Computed values

Hf7ZrFe2Ni2As4 (Cm) / BEEF-vdW (remark: doubtful: it includes the strain energy of another functional's geometry) / energy relative to the composition-weighted average of Zr4FeNiAs2 and Hf4FeNiAs2 in their Pm forms 4.268 meV atom⁻¹